Computed values

Compound & Space group & Case & Functional & Theoretical bandgap [eV] \\
\hline
In2Ga2Sb3P & R3m & +4.5% uniaxial strain along [11-20] & DFT-LDA & 0.00 \\
RbLaTi2O6 & P4/mmm & - & PBE0 & 3.89 \\